Calculated properties

r²SCAN+D4 predicts that rhombohedral Cd3Zn4Se7 (R3m, No. 160) (+1% biaxial strain in the (0001) plane) has an energy relative to the unstrained cell of 1.609 meV/atom and a mean in-plane stress, positive in tension of 1.019 GPa.
PBEsol+DMFT predicts that TiMnRhGe (F-43m) (+1.6% biaxial strain in the (001) plane, other dimensions held) has a largest lasting moment of a d shell in the paramagnet of 0.132 μB and a largest instantaneous moment of a d shell of 1.841 μB.
PBEsol gives Sr2IrCuN2 (Pmmm) (on the lattice of Ca2IrCuN2) (remark: without LO-TO splitting) a highest zone-center phonon of 948 cm⁻¹.
PBEsol gives LiMgLaPd2 (I-4m2) (+1.6% uniaxial strain along [100], other dimensions held) (remark: without LO-TO splitting) a highest zone-center phonon of 381 cm⁻¹.